First-principles data

[Stillinger-Weber (force field)] rhombohedral Zn4CdSeTe4 (R3m) (remark: without LO-TO splitting): highest zone-center phonon frequency = 299 cm-1
[PET-MAD-S 1.6 (machine-learned potential)] rhombohedral Al5As3Sb2 (R3m) (remark: without LO-TO splitting): highest zone-center phonon frequency = 370 cm-1
[GGA-PBEsol] orthorhombic HgCd2Se2Te (Imm2) (remark: without LO-TO splitting): highest zone-center phonon frequency = 177 cm-1
[GGA-PBEsol] AuSn5Sb4 (I4/mmm) (remark: without LO-TO splitting): highest zone-center phonon frequency = 135 cm-1
[GGA-PBEsol] tetragonal Al4CuIr3 (P4/mmm) (remark: without LO-TO splitting): highest zone-center phonon frequency = 433 cm-1
[GGA-PBEsol] TaWMo2 (Imm2) (remark: without LO-TO splitting): highest zone-center phonon frequency = 263 cm-1
[GGA-PBEsol] hexagonal Mn3Ta2Si (P63/mmc) (remark: without LO-TO splitting): highest zone-center phonon frequency = 453 cm-1
[CHGNet 0.3.0 (machine-learned potential)] trigonal PtMnBaO6 (P312) (remark: without LO-TO splitting): highest zone-center phonon frequency = 536 cm-1
[PET-OMat-S (machine-learned potential)] tetragonal Ga2Pd3Mn (P4/mmm) (remark: without LO-TO splitting): highest zone-center phonon frequency = 208 cm-1
[PET-OMat-S (machine-learned potential)] tetragonal Co2TiSc (P4/mmm) (remark: without LO-TO splitting): highest zone-center phonon frequency = 305 cm-1
[PET-OMAD-S (machine-learned potential)] tetragonal Ga2AgLa2 (P4/mbm) (remark: without LO-TO splitting): highest zone-center phonon frequency = 169 cm-1
[GGA-PBEsol] rhombohedral PtFe5 (R-3m) (remark: not the ground state; without LO-TO splitting): highest zone-center phonon frequency = 312 cm-1
[GGA-PBEsol] orthorhombic Al3Ca2 (Fdd2) (remark: without LO-TO splitting): highest zone-center phonon frequency = 354 cm-1
[GGA-PBEsol] tetragonal Al2NiRhLa (P4/nmm) (remark: without LO-TO splitting): highest zone-center phonon frequency = 340 cm-1
[PET-OMat-S (machine-learned potential)] monoclinic AlGa3InP5 (Cm) (remark: without LO-TO splitting): highest zone-center phonon frequency = 424 cm-1
[PET-MAD-S 1.6 (machine-learned potential)] monoclinic HfCu2Tl2S4 (C2/m) (remark: without LO-TO splitting): highest zone-center phonon frequency = 321 cm-1
[MACE-MPA-0 (machine-learned potential)] Mn2GaGe (I4mm) (remark: without LO-TO splitting): highest zone-center phonon frequency = 258 cm-1
[PET-OMat-S (machine-learned potential)] orthorhombic Ge3C (Imm2) (remark: without LO-TO splitting): highest zone-center phonon frequency = 715 cm-1
[PET-OMat-S (machine-learned potential)] tetragonal AuMg2BaSi (I4mm) (remark: without LO-TO splitting): highest zone-center phonon frequency = 251 cm-1
[r²SCAN] hexagonal BiCuCa (P63mc) (remark: doubtful: it relaxed to a cell whose proportions differ from the given one's by over 8%; without LO-TO splitting): highest zone-center phonon frequency = 212 cm-1
[GGA-PBEsol] trigonal SnPd6La2 (P-3m1) (remark: without LO-TO splitting): highest zone-center phonon frequency = 236 cm-1
[EAM (force field)] rhombohedral Ni4PdPt2 (R3m) (remark: without LO-TO splitting): highest zone-center phonon frequency = 289 cm-1
[PET-MAD-S 1.6 (machine-learned potential)] Sc2Ge2Te5 (Cm) (remark: without LO-TO splitting): highest zone-center phonon frequency = 214 cm-1
[GGA-PBEsol] monoclinic MoTi4 (P21/m) (remark: without LO-TO splitting): highest zone-center phonon frequency = 260 cm-1
[PET-OMAD-S (machine-learned potential)] orthorhombic Al4CuPdY2 (Amm2) (remark: without LO-TO splitting): highest zone-center phonon frequency = 356 cm-1
[GGA-PBEsol] RuPtNi2 (I-4m2) (remark: without LO-TO splitting): highest zone-center phonon frequency = 254 cm-1
[GGA-PBEsol] hexagonal Ti6ZrSb6 (P6/mmm) (remark: without LO-TO splitting): highest zone-center phonon frequency = 305 cm-1
[GGA-PBEsol] orthorhombic Al5P2AsSb2 (Imm2) (remark: without LO-TO splitting): highest zone-center phonon frequency = 419 cm-1
[MACE-MPA-0 (machine-learned potential)] hexagonal Bi2Sn3PdSr3 (P-62m) (remark: without LO-TO splitting): highest zone-center phonon frequency = 131 cm-1
[PET-OMat-S (machine-learned potential)] monoclinic Ga2In2Mg7 (C2/m) (remark: without LO-TO splitting): highest zone-center phonon frequency = 267 cm-1
[GGA-PBEsol] tetragonal Fe2Y3B2N3 (I4/mmm) (remark: without LO-TO splitting): highest zone-center phonon frequency = 969 cm-1
[PET-MAD-S 1.6 (machine-learned potential)] AuAlS2 (C2/c) (remark: without LO-TO splitting): highest zone-center phonon frequency = 462 cm-1